cotunnite HfO<sub>2</sub>, Ru<sub>Hf</sub> defect, 1 in every 8 substituted
functional: r²SCAN-L
total magnetic moment per cell: 2 μB
maximum local spin moment: 1.530 μB

Cd3ZnSTe3 (R3m), (11-20) surface, 6.6 Å film
functional: DFT (PBEsol)
E<sub>surf</sub>: 0.3 J m-2

ordered Ta<sub>0.5</sub>Nb<sub>0.5</sub>W<sub>7</sub> (Cmmm), neutral Ta<sub>W</sub> defect (site 2 of 6), 32 atoms per supercell, pure elements as reference
functional: SG4
remark: doubtful: it includes the strain energy of another functional's geometry
energy of formation: -0.4 eV

AlB2-type CrB<sub>2</sub>(11-20) surface (P6/mmm), 7.4 Å thick film
functional: DFT-LDA
DOS near E<sub>F</sub> (about ±0.2 eV): 0.620 states/eV per atom
spin polarization P close to the Fermi level: -6.04 %
maximum local spin moment: 0.800 μB

Ti<sub>2</sub>Nb<sub>3</sub>Ge<sub>3</sub> (P6<sub>3</sub>/mcm), Hf<sub>Ti</sub> defect, 1 in every 8 substituted
functional: DFT (r2SCAN)
unit cell dimension a: 7.642 Å
lattice parameter c: 5.205 Å
average bond length at the dopant site (8 nearest neighbors): 2.709 Å
relative variation of the volume per atom: 1.136 %

Ba<sub>2</sub>NiF<sub>6</sub>(0001) surface (P-3m1), 9.0 Å thick film
functional: PBEsol+DMFT
largest local d moment surviving at long times in the paramagnet: 1.926 μB
max. instantaneous d moment: 1.945 μB

IrAgCu<sub>6</sub> (P4/mmm), neutral Va<sub>Ag</sub> defect, simulation box of 32 atoms
functional: hybrid DFT (HSE06)
DOS near E<sub>F</sub> (about ±0.4 eV): 0.329 states/eV per atom

Ga4Al6P5Sb5 (P1), neutral P vacancy (site 1 of 5), 40-atom cell
functional: DFT (PBEsol)
theoretical energy gap between occupied and unoccupied states: 0.000 eV

CoCu2Al4, (100) film, about 12 Å thick (on the ordered crystal's own axes), with Sn for the outermost Al
functional: optB88-vdW
DOS near E<sub>F</sub> (about ±0.2 eV): 0.509 states/eV per atom

Ti2Mo2N3 (I4/mmm), (100) surface, 10.5 Å film
functional: DFT (r2SCAN)
DOS near E<sub>F</sub> (about ±0.2 eV): 0.498 states/eV per atom

CoPt3Ni3 (R3m)
functional: DFT (PBEsol)
formation energy from the elements: 0.0 eV/atom

BaTiV<sub>2</sub>O<sub>8</sub>(110) surface (C2/m), 14.1 Å thick film
functional: DFT (PBEsol)
E<sub>surf</sub>: 1.4 J m-2

IrSn<sub>2</sub> (Fm-3m), Nb<sub>Sn</sub> defect, 1 in every 16 substituted
functional: BLYP
DOS near E<sub>F</sub> (about ±0.4 eV): 0.421 states/eV per atom

MgLa<sub>2</sub>Sn<sub>8</sub> (Cmmm), Ge<sub>Sn</sub> defect (site 2 of 3), 1 in every 24 substituted
functional: DFT-LDA
remark: doubtful: it includes the strain energy of another functional's geometry
substitution energy: 0.1 eV

In2AlN3 (P-3m1), (10-10) surface, 8.2 Å film
functional: SG4
theoretical band gap: 0.0 eV

TiNbO<sub>4</sub> (Cm)
functional: r²SCAN+SOC
remark: doubtful: the result may have an error that comes from the set-up or the analysis
DOS near E<sub>F</sub> (about ±0.4 eV): 0.488 states/eV per atom

FeSb<sub>2</sub>O<sub>6</sub>(100) surface (P4<sub>2</sub>/mnm), 4.7 Å thick film
functional: hybrid DFT (HSE06)
remark: doubtful: the result may have an error that comes from the set-up or the analysis
maximum local spin moment: 3.896 μB

Ag2Sn (I4/mmm), (100) surface, 9.1 Å film
functional: PET-OMat-S (machine-learned potential)
E<sub>surf</sub>: 0.6 J m-2

La<sub>2</sub>FeAlO<sub>6</sub> (R-3), neutral Fe<sub>Al</sub> defect, simulation box of 40 atoms
functional: DD-r²SCANH
remark: not the ground state
theoretical width of the largest electronic gap close to E<sub>F</sub>: 2.719 eV
theoretical energy gap between occupied and unoccupied states: 2.719 eV
total magnetic moment per cell: 25 μB
maximum local spin moment: 4.188 μB

In4GaP4As (Imm2), (010) surface, 6.2 Å film
functional: MACE-MPA-0 (machine-learned potential)
E<sub>surf</sub>: 0.6 J m-2

Mg<sub>2</sub>Ga<sub>2</sub>S<sub>2</sub>Se<sub>3</sub> (P-3m1), two-dimensional structure, 1-layer-thick film
functional: HSE06+D3
theoretical band gap: 1.9 eV

Zr2ZnN (Cmcm)
functional: DFT (r2SCAN)
volume per atom: 16 A^3/atom

ScGa<sub>2</sub>Al<sub>3</sub>N<sub>6</sub> (P3m1), neutral Va<sub>N</sub> defect (site 6 of 6), simulation box of 36 atoms
functional: DFT (PBEsol)
theoretical width of the largest electronic gap close to E<sub>F</sub>: 2.467 eV
theoretical energy gap between occupied and unoccupied states: 0.000 eV

Ti<sub>2</sub>NAs(11-20) surface (R3m), 4.7 Å thick film
functional: hybrid DFT (HSE06)
EA: 4.0 eV

Ba8AgAs5 (I-4)
functional: r²SCAN50
theoretical width of the largest electronic gap close to E<sub>F</sub>: 3.708 eV
theoretical energy gap between occupied and unoccupied states: 3.708 eV

BaAgBiTe<sub>3</sub>(010) surface (P2<sub>1</sub>/m), 9.0 Å thick film
functional: HISS
EA: 3.5 eV

Ba2MnTe3 (Pnma), S substituting for Te (site 3 of 3), 1 in 24
functional: DFT (PBEsol)
remark: not the ground state
theoretical width of the largest electronic gap close to E<sub>F</sub>: 0.619 eV
theoretical energy gap between occupied and unoccupied states: 0.619 eV

KInTe<sub>2</sub> (I4/mcm)
functional: PET-OMat-S (machine-learned potential)
G<sub>H</sub>: 7.50 GPa
isotropic Young's modulus in the Voigt–Reuss–Hill (VRH) scheme: 19.38 GPa
stiffness matrix element C11: 24.43 GPa
stiffness matrix element C12: 13.25 GPa
stiffness matrix element C13: 4.84 GPa
stiffness matrix element C33: 45.94 GPa

IrRhZnGa(110) surface (F-43m), 6.3 Å thick film
functional: rev-vdW-DF2
theoretical band gap: 0.0 eV

rock-salt CdO
functional: SCAN
DOS near E<sub>F</sub> (about ±0.4 eV): 0.194 states/eV per atom

In<sub>2</sub>AlAs<sub>3</sub> (P2<sub>1</sub>), Si<sub>Al</sub> defect, 1 in every 4 substituted
functional: DFT (PBEsol)
theoretical energy gap between occupied and unoccupied states: 0.000 eV

Fe<sub>4</sub>Pt<sub>4</sub>Ni (I4/mmm)
functional: HISS
theoretical band gap: 0.0 eV